formula; space group; system; theory; remark; result
HfO2 (amorphous, bare surface); -; butanethiol adsorbed, 1.19 nm² supercell; ωB97M-V//r2SCAN+rVV10; "not checked against measurements; one patch of a glass that a learned potential made"; molecular ΔE_ads (negative for binding) -1.67 eV
5 ML film of MoSe2 with layer sequence (AbA)(BcB)(CaC)(AbA)(BcB); -; bottom-up stacking notation, uppercase anions; r2SCAN+rVV10; not checked against measurements; "VBM at Γ relative to the vacuum level above -5.304 eV; share of the VBM partial charge density in layer 1 from the bottom 1 %; share of the VBM partial charge density in layer 2 from the bottom 7 %; share of the VBM partial charge density in layer 3 from the bottom 28 %; share of the VBM partial charge density in layer 4 from the bottom 47 %; share of the VBM partial charge density in layer 5 from the bottom 17 %"
GeSi3; P-4m2; Ag_Si, at the 2g position of the ordered alloy, a site surrounded by 2 Si and 2 Ge atoms at 2.38 Å on average; DD-RSH-CAM; this method missed its lab check on levels; "zero-phonon line energy E_ZPL for capture of a hole by the defect with charge -1 0.58 eV; structural relaxation energy after a defect of charge -1 captures a hole 0.07 eV; peak photon energy emitted if hole capture by the -1 charge state is radiative 0.51 eV; luminescence band width at 300 K for capture of a hole by the defect with charge -1 0.14 eV"
a-InGaZnO4 (low density, 5.24 g/cc); -; O atom (bonded to 1 In, 1 Ga and 1 Zn at 1.82 to 2.11 Å) (the higher in coupling of 2 such), defect-free quenched configuration #1; r2SCAN with semicore states; "such values missed their lab check; a learned potential made the glass"; ¹⁷O quadrupole coupling constant (C_Q) 4.73 MHz